DFT results

Q: What does PBE give for a neutral Cu interstitial in Hf3ZrO8 (space group I-42m) (24-atom cell)?
A: The maximum host-atom displacement is 0.287 Å.

Task: estimate the PBEsol result for the neutral H interstitial in cubic Pb<sub>4</sub>TeSe<sub>3</sub> (space group Pm-3m, #221) (32-atom cell).
Answer: maximum host-atom displacement 0.338 Å

Task: estimate the PBE result for a neutral Ta interstitial in TaCoSb (space group F-43m) (24-atom cell).
Answer: maximum host-atom displacement 2.845 Å

Task: estimate the PBEsol result for the neutral C self-interstitial in rhombohedral TiSiC<sub>2</sub> (space group R3m, #160) (28-atom cell).
Answer: maximum host-atom displacement 0.374 Å